First-principles data

Crystal; Case; Functional; Remark; Result
Nb(110) bearing 7.3 terrace F per nm²; etch step *NbOF2 + *F → NbOF3(g) (the Nb is an adatom, and takes F from the terrace), cell area 1.23 nm²; transition-state theory on r2SCAN+rVV10; "not checked against measurements; a higher saddle may lie on the way; the products lie above the transition state"; "log10 of the rate constant of crossing the barrier in s⁻¹ (25 °C) 8.6; log10 of the rate constant of crossing the barrier in s⁻¹ (250 °C) 10.2; log10 of the rate constant of crossing the barrier in s⁻¹ (600 °C) 11.1"
clean Si(001)-(2×1) surface, ε_xx = ε_yy = −3.0%; reaction AsH3(g) → AsH2* + H* (dissociative adsorption) at the two atoms of one dimer (bare Si and bare Si), surface supercell of 2.22 nm²; transition-state theory on rev-vdW-DF2//r2SCAN+rVV10; r2SCAN+rVV10 missed its lab check on barriers; "log10 of the rate constant of crossing the barrier in s⁻¹ (from the adsorbed state, 800 °C) 10.1; log10 of the rate constant of crossing the barrier in s⁻¹ (from the adsorbed state, 1000 °C) 10.6"
clean Al0.5Ga0.5N (10-10); "reaction NH3(g) → NH2* + H* (dissociative adsorption; NH2 goes to the Ga atom and H to the N atom) at two bonded surface atoms (bare Ga and bare N), surface supercell of 1.27 nm²"; transition-state theory on ωB97M-V//r2SCAN+rVV10; "r2SCAN+rVV10 missed its lab check on barriers; one random arrangement of the alloy; the adsorbed state is at another site"; "log10 of the rate constant of crossing the barrier in s⁻¹ (from the adsorbed state, 700 °C) 7.6; log10 of the rate constant of crossing the barrier in s⁻¹ (from the adsorbed state, 900 °C) 8.6; log10 of the rate constant of crossing the barrier in s⁻¹ (from the adsorbed state, 1100 °C) 9.3"
alpha-cristobalite SiO2 (101) surface, single silanol coverage 4.9 /nm²; "reaction O-TaCl4* + NH3 → O-TaCl3(NH2)* + HCl (co-reactant's ligand exchange; following O-H* + TaCl5 → O-TaCl4* + HCl; the grafted Ta is bonded to one O and one OH of the surface), surface supercell of 1.63 nm²"; transition-state theory on ωB97M-V//r2SCAN+rVV10; "r2SCAN+rVV10 missed its lab check on barriers; the products lie above the transition state"; "log10 of the rate constant of crossing the barrier in s⁻¹ (from the adsorbed state, 100 °C) -7.5; log10 of the rate constant of crossing the barrier in s⁻¹ (from the adsorbed state, 200 °C) -3.4; log10 of the rate constant of crossing the barrier in s⁻¹ (from the adsorbed state, 300 °C) -0.6; log10 of the rate constant of crossing the barrier in s⁻¹ (from the adsorbed state, 400 °C) 1.3"
otherwise clean Si(001)-2×1; reaction H* + H* → H2(g) (recombinative desorption) at facing atoms of two dimer rows (Si-H and Ge-H), 2.36 nm² cell; transition-state theory on HSE06-D3(BJ)//r2SCAN+rVV10; "r2SCAN+rVV10 missed its lab check on barriers; a bare dimer is flat rather than buckled in some state; a spin crossing wasn't calculated; a state with two lone dangling bonds may have a lower, spin-polarized form"; "log10 of the rate constant of crossing the barrier in s⁻¹ (400 °C) -2.8; log10 of the rate constant of crossing the barrier in s⁻¹ (600 °C) 1.0; log10 of the rate constant of crossing the barrier in s⁻¹ (800 °C) 3.3; log10 of the rate constant of crossing the barrier in s⁻¹ (1000 °C) 5.0"
amorphous HfO2 film surface carrying 6.7 fluorine atoms per nm²; ligand transfer F* + Zn(C2H5)2 → C2H5* + ZnF(C2H5), which hands C2H5 to a top Hf atom (originally bonded to 5 F and 1 O), cell area 1.19 nm²; transition-state theory on rev-vdW-DF2//r2SCAN+rVV10; "r2SCAN+rVV10 missed its lab check on barriers; a higher saddle may lie on the way; one patch of a glass that a learned potential made; the barrier may be largely the molecule's release from another site; the products lie above the transition state; the surface is metastable, as it has a lower form"; "log10 of the rate constant of crossing the barrier in s⁻¹ (from the adsorbed state, 150 °C) -2.0; log10 of the rate constant of crossing the barrier in s⁻¹ (from the adsorbed state, 250 °C) 0.7; log10 of the rate constant of crossing the barrier in s⁻¹ (from the adsorbed state, 350 °C) 2.5"
Cu(111) bearing 1.1 terrace Br per nm²; etch step *Cu + *Br → CuBr(g) (the Cu is an adatom, and takes Br from the terrace), cell area 0.88 nm²; transition-state theory on r2SCAN+rVV10; "not checked against measurements; the products lie above the transition state"; "log10 of the rate constant of crossing the barrier in s⁻¹ (25 °C) 10.5; log10 of the rate constant of crossing the barrier in s⁻¹ (250 °C) 11.3; log10 of the rate constant of crossing the barrier in s⁻¹ (600 °C) 11.7"
Al(111) bearing 3.6 terrace F per nm²; etch step *AlF + *F → AlF2(g) (the Al is an adatom, and takes F from the terrace), cell area 1.10 nm²; transition-state theory on r2SCAN+rVV10; "not checked against measurements; a lower path may exist; the products lie above the transition state; the saddle may be that of another motion"; "log10 of the rate constant of crossing the barrier in s⁻¹ (25 °C) 10.0; log10 of the rate constant of crossing the barrier in s⁻¹ (250 °C) 11.3; log10 of the rate constant of crossing the barrier in s⁻¹ (600 °C) 12.0"
hydroxylated anatase TiO2(001), with 4.7 terminal OH per nm²; etch step *Ti + *OH + HF(g) + H2O(g) → *Ti-F + H2O(g) + H2O(g) (HF turning OH into H2O, with H2O as the proton's relay), 1.28 nm² cell; transition-state theory on RPBE//r2SCAN+rVV10; "not checked against measurements; the products lie above the transition state"; "log10 of the rate constant of crossing the barrier in s⁻¹ (from the adsorbed state, 25 °C) -2.6; log10 of the rate constant of crossing the barrier in s⁻¹ (from the adsorbed state, 250 °C) 3.8; log10 of the rate constant of crossing the barrier in s⁻¹ (from the adsorbed state, 600 °C) 7.2"
hydroxylated α-Al2O3(0001), with 15.3 bridging OH per nm²; "reaction O-H* + O-GaMe2* → (O)2GaMe* + CH4 (later ligand exchange; following O-H* + GaMe3 → O-GaMe2* + CH4; the grafted Ga is bonded to one O and one OH of the surface), 1.37 nm² cell"; transition-state theory on HSE06-D3(BJ)//r2SCAN+rVV10; r2SCAN+rVV10 missed its lab check on barriers; "log10 of the rate constant of crossing the barrier in s⁻¹ (100 °C) -3.7; log10 of the rate constant of crossing the barrier in s⁻¹ (200 °C) -0.1; log10 of the rate constant of crossing the barrier in s⁻¹ (300 °C) 2.2; log10 of the rate constant of crossing the barrier in s⁻¹ (400 °C) 3.9"
4H-SiC(000-1) with single-bilayer steps and hydrogen passivation everywhere but the reaction site; reaction Cl* + H* → HCl(g) (recombinative desorption) at an atom of a step's edge and the lower terrace's nearest (Si-Cl and C-H), surface supercell of 2.62 nm²; transition-state theory on HSE06-D3(BJ)//r2SCAN+rVV10; "r2SCAN+rVV10 missed its lab check on barriers; the products lie above the transition state; the saddle may be that of another motion"; "log10 of the rate constant of crossing the barrier in s⁻¹ (1100 °C) -0.2; log10 of the rate constant of crossing the barrier in s⁻¹ (1350 °C) 2.2; log10 of the rate constant of crossing the barrier in s⁻¹ (1600 °C) 4.0"
β-Si3N4(0001) with 6.0 NH2 and 6.0 NH per nm²; "reaction N-SiH2Cl* + N2H4 → N-SiH2(NHNH2)* + HCl (co-reactant's ligand exchange; following N-H* + SiH2Cl2 → N-SiH2Cl* + HCl; the grafted Si is bonded to one NH of the surface), 1.50 nm² cell"; transition-state theory on ωB97M-V//r2SCAN+rVV10 with a CCSD(T) cluster correction; "r2SCAN+rVV10 missed its lab check on barriers; the products lie above the transition state"; "log10 of the rate constant of crossing the barrier in s⁻¹ (from the adsorbed state, 300 °C) 5.7; log10 of the rate constant of crossing the barrier in s⁻¹ (from the adsorbed state, 400 °C) 6.5"